1. rhombohedral scandium tungsten oxide (Sc$_6$WO$_{12}$) (R$\bar{3}$, no. 148): TPSSh computed bandgap energy 4.27 eV
2. rhombohedral Mg$_4$ZnS$_3$Se$_2$ (R3m, no. 160), +0.5% equibiaxial strain in (0001): SCAN0 computed bandgap energy 4.26 eV
3. rhombohedral zirconium tin selenide (ZrSn$_3$Se$_8$) (R$\bar{3}$m, no. 166): HISS computed bandgap energy 0.76 eV
4. orthorhombic intermetallic Sc$_4$Pd$_3$AuAg$_4$ (Imm2, no. 44): HSEsol computed bandgap energy 0.00 eV
5. tetragonal BaSb$_2$O$_6$ (barium antimonate) (P4/mmm, no. 123): r2SCAN meta-GGA computed bandgap energy 0.00 eV
6. Mg6SO3Se2 (P1), at 6 GPa: B3PW91 computed bandgap energy 4.46 eV
7. tetragonal intermetallic LaPt$_2$Zn$_2$ (P4/mmm, no. 123): DFT (PBEsol) computed bandgap energy 0.00 eV
8. tetragonal intermetallic Ni$_2$CuIn (P4/mmm, no. 123), at the lattice parameters of Pd$_2$CuIn: HSE12s computed bandgap energy 0.00 eV